Computed values

RuI* → Ru* + I* on Ru(0001) | harmonic transition-state theory on RPBE//rev-vdW-DF2 (remark: a pose with a barely broken bond is lower; an earlier saddle may be higher) | lg(k_fwd/s⁻¹) at 200 °C: 11.6 | lg(k_fwd/s⁻¹) at 300 °C: 11.7 | lg(k_fwd/s⁻¹) at 400 °C: 11.8
the reaction SiH* → H* + Si* on Mo(321) | harmonic transition-state theory on optB88-vdW//rev-vdW-DF2 (remark: the same calculation in rev-vdW-DF2 missed its lab check on barriers) | lg(k_fwd/s⁻¹) at 200 °C: 12.8 | lg(k_fwd/s⁻¹) at 300 °C: 12.9 | lg(k_fwd/s⁻¹) at 400 °C: 12.9 | 300 °C reverse rate constant per site at unit coverages, log10(k/s⁻¹): 6.9